First-principles data

With r²SCAN+rVV10, we obtain for SiCl2F2 in No. 43 an atomic volume of 22.2 A^3/atom.